Simulation summary

PBEsol on r2SCAN+rVV10 geometries predicts that perovskite CaTiO3 with 2 Sn for Ti in 8 formula units (one quasi-random cell, stress-free, space group P21, pseudocubic axes a ≤ b ≤ c) (remark: not checked against measurements) has an average titanium Born charge along a of 6.72 e, a mean Born effective charge Z*bb of Ti of 6.45 e, a site-averaged BEC of Ti along c of 6.31 e, an average oxygen Born charge along a of -2.83 e, a mean Born effective charge Z*bb of O of -2.86 e and a site-averaged BEC of O along c of -2.82 e.
r2SCAN+rVV10//rev-vdW-DF2 predicts that SiI3OC(CH3)(CHC(CH3)(O))* → SiI2OC(CH3)(CHC(CH3)(O))* + I* on the Ru/Si-terminated (110) surface of CsCl-type RuSi (remark: the same calculation in rev-vdW-DF2 missed its lab check; it probably has a faster way to split) has an Ea,app (from the gas-phase reactant) of -1.59 eV.
PBEsol ΔSCF on r2SCAN+rVV10 geometries gives an N atom (bonded to 3 C; one of 2 alike) of intact adsorbed 1,3-dimethylimidazol-2-ylidene on amorphous Al2O3 with 7.2 OH per nm² (coverage 0.90 per nm²) (remark: one small patch, and a learned potential made the glass; the surface is metastable, as it has a lower form) a N 1s BE (vs. E_vac of the adsorbate-free surface, one-point calibration to experiment) of 406.75 eV.
LAK on r2SCAN geometries predicts that an O atom (bonded to 1 In, 1 Ga and 2 Zn; 3.09 Å from the defect) at an O vacancy (charge 0; the missing O was bonded to 2 Ga and 1 Zn; nearest metals Ga at 1.1 Å, Zn at 2.1 Å, Ga at 2.8 Å, Ga at 3.0 Å and Ga at 3.2 Å) in amorphous InGaZnO4 (a-InGaZnO4) (remark: such values missed their lab check; a learned potential made the glass) has a ¹⁷O quadrupole coupling constant (C_Q) of 4.28 MHz.
ωB97M-V//ωB97X-D3(BJ) predicts that GeH(NH2)2⁻(g) → GeH(NH2)(g) + NH2⁻(g) (remark: not checked against measurements) has an energy of dissociation at 0 K of 2.57 eV.
GGA-PBEsol gives polar o-ZrO2 with 6.25% of the cations replaced by Gd and 1.56% of the O sites left vacant as compensation ((001) film at +1% biaxial strain, one quasi-random Zr30Gd2O63 cell, uniform polarization reversal through the tetragonal structure) (remark: not checked against measurements) a switching barrier Eb of 27.6 meV per formula unit, an energy offset of the reversed-polarization state from the starting state, without dopant migration of 13.3 meV per formula unit and a spontaneous polarization Ps (half the switched charge along c) of 45.8 μC/cm².
HSE06 on r2SCAN+rVV10 geometries gives orthorhombic Pca2_1 Hf0.5Zr0.5O2 with Gd and Sc on 6.25% and 6.25% of the cation sites and compensating V_O on 3.12% of the O sites (stress-free, one quasi-random Hf14Zr14Gd2Sc2O62 cell, uniform polarization reversal with the polar and spacer layers swapping roles) (remark: not checked against measurements; the polar phase is strongly distorted) a switching barrier Eb of 34.8 meV per formula unit.
HSE predicts that Sb_Si-C_Si in diamond cubic silicon (Fd-3m) (charge 0, spin 1/2, about C3v symmetry, nucleus: Si with 4 Si at 2.34 to 2.36 Å, 6.38 Å from the atom with the most spin, mean of 3 alike) (remark: the isotropic part lacks core polarization) has a ²⁹Si Fermi contact term of -11.8 MHz and an A_dip(²⁹Si) (A∥ = A_iso + 2A_dip) of -1.13 MHz.